First-principles data

Compound	Space group	Case	Functional	Calculated smallest direct gap [eV]
Na$_{2}$Li$_{2}$SrP$_{2}$	R$\bar{3}$m	-	HSE06	1.936
Sc$_{2}$Si$_{4}$O$_{11}$	P$\bar{1}$	under an applied pressure of 3 GPa	HSE06+D3(BJ)	6.030
Ge3NO4F3	R3	-	optPBE-vdW	2.302
Cs$_{2}$YBiS$_{4}$	P2/m	-	vdW-DF3-opt1	2.226
C$_{8}$H$_{6}$N$_{2}$O$_{2}$Se$_{4}$	P$\bar{1}$	biaxially strained by -0.8% in the (100) plane	N12-SX	1.351
P$_{3}$Cl$_{14}$Br	I4/m	ε_[110] = -3%, uniaxial	HSE12s	2.924
YAlGaN$_{3}$	Imm2	in the unit cell of YScGaN$_{3}$	r²SCAN	1.404
C$_{28}$H$_{12}$F$_{4}$N$_{4}$O$_{2}$S$_{2}$	P$\bar{1}$	under an applied pressure of 1 GPa	SCAN0	1.537